Calculated properties

Task: estimate the MACE-MPA-0 (machine-learned potential) result for the tantalum silicide Ta$_3$Si [I$\bar{4}$, tetragonal].
Answer: volume 16.9 Å³/atom

Q: What does SevenNet-l3i5 (machine-learned potential) give for the calcium zinc oxide CaZn$_3$O$_4$ [P1, triclinic] (P1 order with 42% unlike pairs)?
A: The volume is 13.7 Å³/atom.

Task: estimate the optPBE-vdW result for Zr2AgNiCu2In2 [P-4m2].
Answer: volume 17.4 Å³/atom

Task: estimate the ωB97X result for Ni$_2$VPO$_7$ [Cm, monoclinic] (spins up-up-down).
Answer: net magnetic moment 0.12 μB/atom